Simulation summary

NaZn4Sb3 [P4/mmm] by DFT-PBE => ΔHf -0.07 eV per atom
VReCl6 [P31m] by r²SCAN+U+rVV10 => highest magnetic moment on any atom 2.20 μ_B, net magnetization 0.00 T, energy advantage of parallel spin alignment over the best alternative arrangement -134 meV per magnetic atom